Simulation summary

## the reaction Hf(N(CH3)2)(NH)* → Hf(N(CH3)2)* + NH* on Hf/N-terminated HfN(100)
rev-vdW-DF2 results
remark: the program warned about an electronic state
Hf-N distance in the transition state (breaking bond): 3.11 Å
magnitude of the transition state's imaginary frequency (rigid slab): 179 cm-1
net Bader charge on the adsorbate in the transition state: -0.98 e
zero-point correction to the forward barrier: -0.02 eV

## H-terminated Si(110) (one H per top-layer Si atom), reaction Si-H* + Si2H6 → Si-SiH3* + SiH4, supercell area of 1.25 nm²
ωB97M-V//r2SCAN+rVV10 results
remark: not checked against measurements
reaction energy (from the separated reactants to the adsorbed products): -0.44 eV
reaction energy (from the separated reactants to the separated products): -0.25 eV
desorption energy of the gaseous product: 0.19 eV

## bare m-WO3(001) surface, ordered monolayer of the amine C4H11N (R-NH2 → RNH2*, R = butyl)
rev-vdW-DF2 results
remark: not checked against measurements; a small difference, which magnifies errors
reaction energy per added molecule (on going from 1.84 to 3.69 per nm², negative if favourable): -1.9 eV

## α-AlF3(01-12) with one added AlF3 unit, reaction Al* + F* + H(Me2amd)(g) → Al(Me2amd)* + HF(g) (Me2amd = N,N'-dimethylacetamidinate) at the added Al atom (originally bonded to 5 F), 1.92 nm² cell
ωB97M-V//r2SCAN+rVV10 results
remark: not checked against measurements; a state may be metastable
reaction energy of the ligand's uptake: -0.06 eV

## the product complex of the gas-phase reaction Si(CH3)3(N(CH3)2) + Si(OH)3(Si(OH)3) → Si(CH3)3(Si(OH)3) + Si(OH)3(N(CH3)2), singlet; second reactant: a molecular model of an oxygen vacancy, which is an Si-Si bond; surface modeled: silica
r2SCAN-D4//ωB97X-D3(BJ) results
remark: not checked against measurements
enthalpy at 298 K relative to the separated reactants: -76.9 kJ/mol

## gold adatom on a single layer of InSe in vacuum, with no substrate
r2SCAN+rVV10 results
remark: not checked against measurements
binding energy of the free neutral atom to the sheet (positive if bound): 1.46 eV

## copper dialuminide [I4/mcm], [001](110) slip, glide plane in the 1.35 Å interlayer gap
DFT-r2SCAN results
slip vector length: 4.800 Å

## bare Ru(0001), tricarbonyl(trimethylenemethane)ruthenium adsorbed on a full inhibitor layer of 3-hexyne (bound by hexyne → C6H9* + ½ H2; 3.2 per nm²), less one molecule per cell,, 1.57 nm² cell
transition-state theory on optB88-vdW//r2SCAN+rVV10 results
remark: not checked against measurements; with estimated vibrations
log10 of the rate constant of molecular desorption in s⁻¹ (150 °C): 11.6
log10 of the rate constant of molecular desorption in s⁻¹ (250 °C): 12.8

## reaction MoCp(CO)2(NO)* → Mo(CO)2(NO)* + (Cp)* on Mo(321)
r2SCAN+rVV10//rev-vdW-DF2 results
remark: this method puts whole depositions too far uphill
reaction energy (each species adsorbed separately): -0.93 eV

## aqueous conversion of [InCl3(H2O)3] (distorted octahedral, singlet) to [InCl3(H2O)] (tetrahedral, singlet), stoichiometry completed with H₂O(l)
ωB97M-V/SMD//B3LYP-D4 with no outer waters results
remark: not checked against measurements
standard Gibbs energy change at 25 °C: 13.6 kJ/mol

## otherwise H-terminated Ge(001)-(2×1) with a top layer of Si, reaction Cl* + H* → HCl(g) (recombinative desorption) at neighbouring atoms of two dimers in one row (Si-Cl and Si-H), surface supercell of 2.56 nm²
r2SCAN+rVV10 results
remark: the saddle may be that of another motion
zero-point correction to the activation barrier: -0.07 eV

## wurtzite gallium(III) nitride [P63mc], complex formed by a gallium vacancy defect and an oxygen-on-nitrogen substitution, charge 0, spin 1, about Cs symmetry, nucleus: Ga with 4 N at 1.92 to 1.95 Å, 1.92 Å from the atom with the most spin, mean of 2 alike, the lower in isotropic coupling's size of 2 such
PBEsol on HSE06 geometries results
remark: the ground state is unsure; the isotropic part lacks core polarization
isotropic ⁶⁹Ga hyperfine coupling a: -40.4 MHz
axial ⁶⁹Ga hyperfine coupling b (A∥ = a + 2b): 0.14 MHz

## NiAl [Pm-3m], free-standing 0.47 nm diameter [110] nanowire, 6 atoms per repeat, as Al3Ni3
RPBE on rescaled r2SCAN geometries results
remark: functionals differ widely on its moments; its moments gain little, and may vanish with more k-points
largest atomic magnetic moment: 0.00 μB

## Mo substituting for one Al atom in the top layer of Al/Co-terminated CoAl(110)
rev-vdW-DF2 results
remark: this method missed its lab check on pure metals
substitution energy (Mo taken from solid Mo, Al returned to solid Al): 1.52 eV
segregation energy (from the like site 4.1 Å deep, negative if this site is favored): -0.16 eV

## initially bare m-ZrO2(-111) at an oxygen replacement density of 6.8 nm⁻², with 2 Br taking the place of each O, cell area 1.33 nm²
r2SCAN+rVV10 results
remark: a rebuilt layer, which a real surface needn't reach
mean Bader charge before the modification (lifted surface Zr bonded to 4 Br of the added atoms): 2.65 e
mean Bader charge after the modification (lifted surface Zr bonded to 4 Br of the added atoms): 2.31 e
mean length of the intact back bonds to O before the modification (lifted surface Zr bonded to 4 Br of the added atoms): 2.113 Å
mean length of the intact back bonds to O after the modification (lifted surface Zr bonded to 4 Br of the added atoms): 2.012 Å

## the Rh adatom on fcc Rh(111), in a larger cell of 150 sites, ideal cut
RPBE results
remark: not checked against measurements
formation energy (against the bulk): 1.28 eV